r2SCAN meta-GGA run on HgVO3 (R-3c) finished: modulus of elasticity in shear = 76 GPa, elastic modulus (E) = 205 GPa
r²SCAN+U run on Li8 Mn3 O15 Ti4 (No. 8) finished: modulus of elasticity in shear = 53 GPa, elastic modulus (E) = 137 GPa
r²SCAN+U run on BeMo2O4 (Ima2) finished: modulus of elasticity in shear = 100 GPa, elastic modulus (E) = 253 GPa
r2SCAN meta-GGA run on As1 Ra1 Rb1 (No. 194) finished: modulus of elasticity in shear = 15 GPa, elastic modulus (E) = 38 GPa
r2SCAN meta-GGA run on Ac1 Cr1 Ge3 (No. 194) finished: modulus of elasticity in shear = 50 GPa, elastic modulus (E) = 121 GPa
r2SCAN meta-GGA run on Mo1 Os8 Re1 (No. 38) finished: modulus of elasticity in shear = 250 GPa, elastic modulus (E) = 622 GPa
r2SCAN meta-GGA run on Mn2 Pd1 Pt1 (No. 65) finished: modulus of elasticity in shear = 85 GPa, elastic modulus (E) = 217 GPa
r²SCAN+rVV10 run on B3 N3 Sb2 Te3 (No. 150) finished: modulus of elasticity in shear = 28 GPa, elastic modulus (E) = 72 GPa
r2SCAN meta-GGA run on B1 Ni1 Ta1 (No. 63) finished: modulus of elasticity in shear = 165 GPa, elastic modulus (E) = 412 GPa
r2SCAN meta-GGA run on O2 Sc1 Y1 (No. 166) finished: modulus of elasticity in shear = 103 GPa, elastic modulus (E) = 251 GPa
r2SCAN meta-GGA run on Ti3Mn2N (R32) finished: modulus of elasticity in shear = 97 GPa, elastic modulus (E) = 235 GPa
GGA-PBEsol run on Ge1 Lu1 V1 (No. 139) finished: modulus of elasticity in shear = 43 GPa, elastic modulus (E) = 115 GPa
r²SCAN+U run on Ni2 O9 W2 (No. 36) finished: modulus of elasticity in shear = 39 GPa, elastic modulus (E) = 84 GPa
r2SCAN meta-GGA run on Ru3Ir (R-3m) finished: modulus of elasticity in shear = 207 GPa, elastic modulus (E) = 518 GPa
GGA-PBEsol run on Hf1 Mn4 Nb1 (No. 186) finished: modulus of elasticity in shear = 69 GPa, elastic modulus (E) = 187 GPa
r2SCAN meta-GGA run on ordered Ba1.5Sr0.5ZrReO6 (No. 224) finished: modulus of elasticity in shear = 99 GPa, elastic modulus (E) = 250 GPa
r2SCAN meta-GGA run on Ba2 Cr1 K1 O12 Ru2 Sr1 Ti1 (No. 160) finished: modulus of elasticity in shear = 56 GPa, elastic modulus (E) = 148 GPa
r2SCAN meta-GGA run on B2 Fe8 Lu1 Sc1 (No. 191) finished: modulus of elasticity in shear = 91 GPa, elastic modulus (E) = 231 GPa
r2SCAN meta-GGA run on Fe2 Ge3 Pd3 (No. 193) finished: modulus of elasticity in shear = 54 GPa, elastic modulus (E) = 142 GPa
r²SCAN+rVV10 run on Nb1 Te2 V1 (No. 13) finished: modulus of elasticity in shear = 31 GPa, elastic modulus (E) = 82 GPa
r2SCAN meta-GGA run on Mn2 Si1 Ta1 (No. 225) finished: modulus of elasticity in shear = 129 GPa, elastic modulus (E) = 331 GPa
r2SCAN meta-GGA run on O4 Ru1 W1 (No. 113) finished: modulus of elasticity in shear = 107 GPa, elastic modulus (E) = 285 GPa
r2SCAN meta-GGA run on Al1 Fe4 Ge1 Si4 (No. 123) finished: modulus of elasticity in shear = 128 GPa, elastic modulus (E) = 316 GPa
r2SCAN meta-GGA run on C1 Th1 (No. 12) finished: modulus of elasticity in shear = 56 GPa, elastic modulus (E) = 147 GPa